| crystal | space group | theory | result |
|---|---|---|---|
| Nb3Pd2Te | I4/mmm | r2SCAN meta-GGA | volumetric mass density 8.49 g/cm³; energy of cohesion 5.27 eV atom⁻¹; density of states at the Fermi level 0.64 per eV per atom |
| ordered Nb2Se0.5S0.5 | P4mm | r2SCAN meta-GGA | magnetic moment per atom 0.00 μB per atom |
| O7SrTi3 (11-1) | P2_1/m | r2SCAN meta-GGA | E_surf 0.98 J/m^2 |
| O48PdSr6Ti5V12 | P-1 | HSE06 hybrid DFT | calculated band gap 3.40 eV |
| AsTe3 | R-3m | r2SCAN+rVV10 | G 12 GPa; Young modulus 34 GPa |
| Ca4NaS4Si | Pban | HSE06 hybrid DFT | calculated lowest direct bandgap 1.79 eV |
| ZrSe2 (zirconium diselenide) | P6_3/mmc | HSE06 hybrid DFT | mean atomic volume 27.4 A^3/atom |
| Bi3S6Sb | Pc | an optimally tuned hybrid (PBE-based) | tuned short-range Fock exchange fraction α 19.7 %; quadratic spread of the Wannier function used to tune the functional 3.11 Å² |